Calculated properties

Crystal & Symmetry & System & Theory & Remark & Result \\
\hline
Fe$_2$Ni$_7$ & P$\bar{3}$1m & substitutional cobalt on the nickel site ($\mathrm{Co_{Ni}}$) (next to 6 Fe and 6 Ni), substitution level 1/21 & HSE06 & doubtful: the cells may be in different spin or electronic states, so their differences needn't come from the stated change & mean density of states in a window of roughly ±0.4 eV centred on E$_F$ 0.323 states/eV per atom; electron spin polarization in an energy window around E$_F$ -37.91 %; total magnetization of the cell 38.36 μB; maximum spin magnetic moment on a single atom 3.381 μB \\
ordered Sn$_{0.4}$Ge$_{0.2}$Si$_{0.4}$ & P$\bar{1}$ & - & HSE12s & - & mean density of states in a window of roughly ±0.4 eV centred on E$_F$ 0.039 states/eV per atom \\
Ta2Mo & P-3m1 & neutral Mo vacancy, 36-atom cell & r2SCAN+SOC & - & mean density of states in a window of roughly ±0.4 eV centred on E$_F$ 1.012 states/eV per atom \\
Co$_3$Pd$_2$Ni$_5$ & Cm & neutral nickel vacancy ($\mathrm{V_{Ni}}$) (next to 4 Co and 8 Ni), supercell size: 30 atoms & r2SCAN-L & - & mean density of states in a window of roughly ±0.4 eV centred on E$_F$ 1.181 states/eV per atom; electron spin polarization in an energy window around E$_F$ -72.23 %; total magnetization of the cell 27.74 μB; maximum spin magnetic moment on a single atom 1.932 μB \\